[r²SCAN+rVV10] hydroxylated monoclinic HfO2(-111) surface (2.3 terminal OH/nm², 2.3 bridging OH/nm²), surface Hf atom (bonded to 6 O, and to O of the adsorbate; 1.6 Å below the adsorbate-free surface's top heavy atom) beside the adsorbed product of the step O-Hf(C5H5)(NMe2)2* + H2O → O-Hf(C5H5)(NMe2)(OH)* + HNMe2 (earlier: HfCp(NMe2)3 binds at O-H and loses NMe2 as HNMe2), coverage 0.76 × 10¹⁴ cm⁻² (remark: the product may have lower forms): shortest Hf-O bond distance = 2.02 Å, distance from Hf to its farthest bonded O neighbor = 2.25 Å, surface–adsorbate Hf–O bond length = 2.16 Å